Calculated properties

## Ga₃PtNb₂ (P6₃/mmc)
BEEF-vdW results
electronic DOS in a window of about ±0.4 eV centered on the Fermi energy: 0.393 states/eV per atom

## Sn₂Al₃CoLa₃ (P31m), neutral V(Al) center, 27-atom supercell
PBEsol results
electronic DOS in a window of about ±0.4 eV centered on the Fermi energy: 0.571 states/eV per atom

## Bi₂Sn₂Au₃ (C2/m), As(Bi) center, with 12.5% arsenic
r²SCAN+rVV10 results
electronic DOS in a window of about ±0.4 eV centered on the Fermi energy: 0.377 states/eV per atom

## GaIr₂YSi (P4/nmm)
HSE06 results
electronic DOS in a window of about ±0.4 eV centered on the Fermi energy: 0.411 states/eV per atom

## Si8CGe7 (Pm)
TM results
electronic DOS in a window of about ±0.4 eV centered on the Fermi energy: 0.076 states/eV per atom

## Sr2In2Bi2As (C2/m), neutral In vacancy, 28-atom cell
r²SCAN+SOC results
electronic DOS in a window of about ±0.4 eV centered on the Fermi energy: 0.326 states/eV per atom

## Pd₂Ge (P31m), In(Ge) center (site 1 of 2), sublattice concentration 1/9
r²SCAN+SOC results
electronic DOS in a window of about ±0.4 eV centered on the Fermi energy: 0.266 states/eV per atom

## Fe₉O₁₀ (P1̄), neutral V(O) center (site 3 of 5), 38-atom supercell
r²SCAN+rVV10 results
remark: not the ground state
electronic DOS in a window of about ±0.4 eV centered on the Fermi energy: 0.348 states/eV per atom
spin polarisation near the Fermi level: -98.60 %
total magnetization of the cell: 74 μ_B
highest spin magnetic moment among all atomic sites: 3.788 μ_B

## Pt₁₁W₃ (Pm), neutral V(W) center (site 2 of 2), 28-atom supercell
rMS-RPBEl results
electronic DOS in a window of about ±0.4 eV centered on the Fermi energy: 0.779 states/eV per atom

## Nb2Fe3Co (R-3m), Ni substituting for Fe, 1 in 12
HSE06 results
electronic DOS in a window of about ±0.4 eV centered on the Fermi energy: 0.589 states/eV per atom
spin polarisation near the Fermi level: 40.32 %
highest spin magnetic moment among all atomic sites: 3.277 μ_B

## TiTaNi2Si2 (Amm2), neutral Si vacancy (14-fold site), 24-atom cell
r2SCAN results
electronic DOS in a window of about ±0.4 eV centered on the Fermi energy: 0.613 states/eV per atom

## monoclinic barium bismuthate (C2/m), As(Bi) center (site 1 of 2), with 12.5% arsenic
PBEsol results
electronic DOS in a window of about ±0.4 eV centered on the Fermi energy: 0.046 states/eV per atom

## ZnIrMg₄ (I4/m)
rev-vdW-DF2 results
electronic DOS in a window of about ±0.4 eV centered on the Fermi energy: 0.431 states/eV per atom

## Ge₄Si₁₁C (Cm)
LDA results
electronic DOS in a window of about ±0.4 eV centered on the Fermi energy: 0.066 states/eV per atom

## Cu3AsSe4 (I-42m), Br substituting for Se, 1 in 16
HSE12s results
electronic DOS in a window of about ±0.4 eV centered on the Fermi energy: 0.235 states/eV per atom

## ScTeSe (Cmcm), P(Te) center, with 25% phosphorus
PBEsol results
electronic DOS in a window of about ±0.4 eV centered on the Fermi energy: 0.274 states/eV per atom

## In₄CoPd (P4/mmm)
r2SCAN results
electronic DOS in a window of about ±0.4 eV centered on the Fermi energy: 0.580 states/eV per atom
Hill-averaged shear modulus G_H: 33.98 GPa
modulus of elasticity (Hill average): 90.98 GPa
c11: 137.7 GPa
c12: 72.43 GPa
c13: 72.18 GPa

## Mg5Rh4Bi (P4/mmm), Ni substituting for Rh (14-fold site), 1 in 16
PBEsol results
electronic DOS in a window of about ±0.4 eV centered on the Fermi energy: 0.543 states/eV per atom

## epsilon-Ti2N (P42/mnm), neutral N vacancy, 24-atom cell
r2SCAN results
electronic DOS in a window of about ±0.4 eV centered on the Fermi energy: 0.559 states/eV per atom

## La2AuZnSi2 (P-6m2)
SOGGA results
electronic DOS in a window of about ±0.4 eV centered on the Fermi energy: 0.684 states/eV per atom

## GaV₅B₂ (I4/mcm), neutral v(V) center (14-fold site), 32-atom supercell
r2SCAN results
electronic DOS in a window of about ±0.4 eV centered on the Fermi energy: 0.540 states/eV per atom

## BiAgLa₂ (P4/mmm), Cd(Ag) center, sublattice concentration 1/8
PBEsol results
electronic DOS in a window of about ±0.4 eV centered on the Fermi energy: 0.879 states/eV per atom

## Cu₄TiMg (F4̄3m), Hf(Ti) center, sublattice concentration 1/4
r²SCAN+SOC results
electronic DOS in a window of about ±0.4 eV centered on the Fermi energy: 0.566 states/eV per atom

## CrMoWC₃ (P6̄)
PBEsol results
electronic DOS in a window of about ±0.4 eV centered on the Fermi energy: 0.266 states/eV per atom